When ZnS in P6₃mc (uniaxial [112̄0] strain of +1.2%) is calculated with r²SCAN, the effective mass of electrons is 0.19 m0. Experiment gives unstrained ZnS (phase not stated) an electron mass of 0.28 m_e (at Γ).